First-principles data

Calculations on an O atom (of a hydroxyl; neighbours In at 2.21 Å (which has 6 O), In at 2.30 Å (5 O), In at 2.37 Å (6 O); H at 0.970 Å; 0.97 Å from the defect) at interstitial H (charge +1; as a hydroxyl; nearest metals In at 2.6 Å, In at 2.6 Å, In at 2.9 Å, In at 3.4 Å and In at 3.5 Å) in amorphous In-Zn oxide (In:Zn = 2:1) with DFT-r2SCAN (remark: not checked against measurements; a learned potential made the glass; without the cell's charged background, about 0.2 eV higher per unit of positive charge; with the core hole its sign may differ) yield a ΔEB(O 1s, initial state) with respect to the pristine-film O average of 1.05 eV and an initial-state ΔBE(O 1s) vs. the same atom without the defect of 1.69 eV.

Calculations on an O atom (bonded to 2 In and 2 Ga; 2.79 Å from the defect) at interstitial H (charge +1; as a hydroxyl; nearest metals Ga at 2.4 Å, In at 2.6 Å, Ga at 2.7 Å, Ga at 2.7 Å and In at 3.2 Å) in amorphous InGaZnO_x (In/Ga/Zn molar ratio 3/2/1) with DFT-r2SCAN (remark: not checked against measurements; a learned potential made the glass; without the cell's charged background, about 0.2 eV higher per unit of positive charge; with the core hole its sign may differ) yield a ΔEB(O 1s, initial state) with respect to the pristine-film O average of 0.40 eV and an initial-state ΔBE(O 1s) vs. the same atom without the defect of 0.06 eV.

Calculations on an O atom (bonded to 2 Ga and 1 Zn; 2.77 Å from the defect) at an O vacancy with one H 3.8 Å away (charge -1; as H on metal; the missing O was bonded to 1 In, 1 Ga and 2 Zn; the metals nearest to the vacant site are Zn at 1.6 Å, In at 1.6 Å, Zn at 2.1 Å, Zn at 2.4 Å and Ga at 2.9 Å) in amorphous InGaZnO_x (In/Ga/Zn molar ratio 1/1/4) with DFT-r2SCAN (remark: not checked against measurements; a learned potential made the glass; it may ionize in a larger cell; metals trap two of the electrons, and in HSE06 such forms are almost never as stable as charge +1; without the cell's charged background, about 0.2 eV higher per unit of positive charge; with the core hole its sign may differ) yield a ΔEB(O 1s, initial state) with respect to the pristine-film O average of 0.05 eV and an initial-state ΔBE(O 1s) vs. the same atom without the defect of 0.04 eV.

With DFT-r2SCAN, we obtain for an O atom (bonded to 2 In and 1 Ga; 3.36 Å from the defect) at an O vacancy with one H 4.1 Å away (charge -1; as H on metal; the missing O was bonded to 1 In and 2 Ga; the metals nearest to the vacant site are In at 1.6 Å, In at 1.6 Å, In at 2.9 Å, In at 3.2 Å and Ga at 3.5 Å) in non-crystalline In-Ga oxide of metal composition In:Ga = 2:1 (remark: not checked against measurements; a learned potential made the glass; metals trap two of the electrons, and in HSE06 such forms are almost never as stable as charge +1; without the cell's charged background, about 0.2 eV higher per unit of positive charge; with the core hole its sign may differ) a ΔEB(O 1s, initial state) with respect to the pristine-film O average of 0.32 eV and an initial-state ΔBE(O 1s) vs. the same atom without the defect of 0.05 eV.